First-principles data

[RPBE] rock-salt TiN [Fm-3m], Zn migration by the vacancy mechanism, path: the lowest for long-range travel, on Ti's site, paired with a vacancy of Ti (remark: not checked against measurements): barrier height for migration = 3.21 eV
[DFT (PBEsol)] tantalum vacancy on the Si/Ta-terminated (101) face of Ta2Si in the CuAl2 structure, ideal cut, lowest-energy termination (remark: the same calculation in r2SCAN missed its lab check on pure metals' adatoms; this ideal face wouldn't be stable in equilibrium): energy barrier to migration parallel to [-1-11] = 2.54 eV, diffusion activation energy parallel to [-1-11], including the defect formation energy, for the stoichiometric crystal at 300 °C = 2.74 eV
[optB86b-vdW on r²SCAN geometries] Nb [Im-3m], molybdenum diffusing by the vacancy mechanism, on Nb's site, paired with a vacancy of Nb (remark: not checked against measurements): migration barrier in all three dimensions = 1.21 eV, peak energy of the highest impurity–vacancy exchange step, measured from the most strongly bound impurity–vacancy pair = 1.21 eV, vacancy–solute binding energy, positive for attraction = 0.09 eV
[RPBE] Si vacancy on Si-terminated W5Si3-type W5Si3(110), ideal cut (remark: the same calculation in r2SCAN missed its lab check on pure metals' adatoms; uses lower magnetic states in which it wasn't relaxed; another, rearranged cut of this plane is lower): energy barrier to migration parallel to [001] = 0.93 eV, diffusion activation energy parallel to [001], including the defect formation energy, for the stoichiometric crystal at 300 °C = 1.15 eV
[DFT (r2SCAN)] Al [Fm-3m], vacancy-mediated tungsten diffusion on the aluminum sublattice, path: the lowest for long-range travel: barrier height for migration = 2.75 eV
[PBEsol on r²SCAN geometries] Nb4N3 [I4/mmm], interstitial cobalt diffusion (remark: not checked against measurements): migration barrier in all three dimensions = 3.88 eV, solution energy at the highest saddle point, relative to bulk Co = 6.12 eV
[PBEsol on r²SCAN geometries] V2AlC [P63/mmc], Al migration by the vacancy mechanism, self-diffusion (remark: not checked against measurements; activation energies built on it missed their lab check): in-plane migration barrier, (001) plane = 0.78 eV
[optB86b-vdW on r²SCAN geometries] MoSi2 [I4/mmm], platinum diffusing by the vacancy mechanism, on Mo's site, paired with a vacancy of Mo (remark: not checked against measurements; an upper bound; activation energies built on it missed their lab check): in-plane migration barrier, (001) plane = 5.83 eV, upper bound on the migration barrier for three-dimensional diffusion = 6.67 eV, peak energy of the highest impurity–vacancy exchange step, measured from the most strongly bound impurity–vacancy pair = 4.47 eV
[DFT (r2SCAN)] monoclinic ZrO2 [P21/c], F migration by the vacancy mechanism, path: the lowest for long-range travel within one plane, on O's site, paired with a vacancy of O, charge +3 (remark: the pair may not be bound; not checked against measurements): barrier height for migration = 1.27 eV
[DFT (PBEsol)] diffusion of the interstitial H along the Σ3 (112)[1-10] symmetric tilt grain boundary in CsCl-type IrAl (remark: not checked against measurements): [1-10] migration barrier = 0.89 eV, [11-1] migration barrier = 1.02 eV, excess migration barrier over bulk for the easiest direction = 0.34 eV, migration barrier in the easiest direction minus the bulk's, plus the segregation energy = -0.63 eV
[optB86b-vdW on r²SCAN geometries] IrO2 [P4_2/mnm], iridium vacancy hopping, self-diffusion (remark: not checked against measurements; a lower path may be missing; activation energies built on it missed their lab check): migration barrier in all three dimensions = 4.52 eV
[RPBE] diffusion of the interstitial O along the Σ9 (221)[1-10] symmetric tilt grain boundary in CsCl-type NiAl (remark: not checked against measurements): [1-10] migration barrier = 0.48 eV, [11-4] migration barrier = 1.83 eV, excess migration barrier over bulk for the easiest direction = 0.39 eV, migration barrier in the easiest direction minus the bulk's, plus the segregation energy = -1.38 eV
[DFT (PBEsol)] atomic Al(ads) on the Al/Rh-terminated (211) plane of CsCl-type RhAl, ideal cut (remark: the same calculation in r2SCAN missed its lab check on pure metals' adatoms; this ideal face wouldn't be stable in equilibrium): energy barrier to migration parallel to [01-1] = 1.45 eV, migration energy barrier transverse to [01-1] = 1.47 eV
[DFT (PBEsol)] 3C-SiC [F-43m], As migration by the interstitial mechanism, path: the lowest for long-range travel, charge +1 (remark: a change of spin could lower the barrier; not checked against measurements): barrier height for migration = 2.67 eV
[HSE06 on r²SCAN geometries] ZrN [Fm-3m], ruthenium diffusing by the vacancy mechanism, on N's site, paired with a vacancy of N (remark: not checked against measurements; a hybrid on so coarse a k-mesh is unreliable in a metal; activation energies built on it missed their lab check): migration barrier in all three dimensions = 2.99 eV
[DFT (r2SCAN)] bixbyite In2O3 [Ia-3], vacancy-mediated fluorine diffusion on the oxygen sublattice, path: the lowest for long-range travel, charge +3 (remark: the pair may not be bound; not checked against measurements): barrier height for migration = 1.11 eV
[optB86b-vdW on r²SCAN geometries] ZrC [Fm-3m], copper diffusing by the vacancy mechanism, on C's site, paired with a vacancy of C (remark: not checked against measurements; activation energies built on it missed their lab check): migration barrier in all three dimensions = 3.05 eV, peak energy of the highest impurity–vacancy exchange step, measured from the most strongly bound impurity–vacancy pair = 1.63 eV
[DFT (PBEsol)] AlAu [P2_1/m], gold-on-aluminum-site plus aluminum monovacancy pair, cell with β = 92° (remark: the same calculation in r2SCAN missed its lab check on diffusion in compounds; a lower path may exist): activation energy for migration across (001) = 1.08 eV, E_a for diffusion across (001) (formation + migration), stoichiometric crystal at 300 °C = 2.88 eV, migration energy relative to the lowest-energy metastable state on the path across (001) = 0.92 eV
[RPBE+D4] diffusion of the Ni self-interstitial in bulk Pnma NiSi (remark: the same calculation in r2SCAN missed its lab check; a path might leave an antisite behind): migration energy (E_m) = 1.93 eV
[hybrid DFT (HSE06)] sinoite (Si2N2O), interstitial gallium diffusion, path: the lowest for long-range travel along one line, charge +1 (remark: not checked against measurements): barrier height for migration = 0.59 eV, activation volume for migration (positive when the barrier increases with pressure) = 1.3 Å³, strain derivative of the migration barrier for biaxial strain in the (001) plane (tensile positive) = -29 meV/%, change in migration barrier per unit tensile strain, uniaxial stress along [100] = 18 meV/%
[RPBE] VSi2 [P6_222], v_V (remark: the same calculation in r2SCAN missed its lab check on diffusion in compounds; a lower path may exist; uses lower magnetic states in which it wasn't relaxed): basal-plane migration energy = 4.51 eV, Q⊥c (formation plus migration), stoichiometric crystal at 300 °C = 6.42 eV, c-axis migration barrier = 4.51 eV, c-axis diffusion activation energy Q, E_f + E_m, stoichiometric composition at 300 °C = 6.42 eV
[RPBE] TiAl3 [I4/mmm], V_Al, D022 structure (remark: the same calculation in r2SCAN missed its lab check on diffusion in compounds): basal-plane migration energy = 0.79 eV, Q⊥c (formation plus migration), stoichiometric crystal at 300 °C = 2.90 eV, migration energy in the basal plane, referenced to the lowest-energy metastable state on the migration path = 0.52 eV, c-axis migration barrier = 1.14 eV, c-axis diffusion activation energy Q, E_f + E_m, stoichiometric composition at 300 °C = 3.26 eV
[DFT (r2SCAN)] CoSi2 [Fm-3m], Mg migration by the interstitial mechanism (remark: not checked against measurements): migration barrier in all three dimensions = 2.60 eV, solution energy at the highest saddle point, relative to bulk Mg = 4.00 eV
[RPBE] the Si adatom on Si-terminated C49 TiSi2(021), ideal cut (remark: the same calculation in r2SCAN missed its lab check on pure metals' adatoms; a lower path may exist; another, rearranged cut of this plane is lower; this ideal face wouldn't be stable in equilibrium): migration energy barrier transverse to [100] = 1.00 eV